DFT results

solid V(acac)3, molecular crystal, space group P21/c | rev-vdW-DF2 | mean V-O bond length: 1.975 Å | shortest intermolecular O-H contact: 2.32 Å | shortest intermolecular C-C contact: 3.24 Å | shortest intermolecular C-H contact: 2.75 Å | shortest intermolecular V-C contact: 4.14 Å